Computed values

1. GaMgSc, slab model of the (110) surface, about 9 Å thick, with La for the outermost Sc: BEEF-vdW (remark: doubtful) vacuum work function 3.24 eV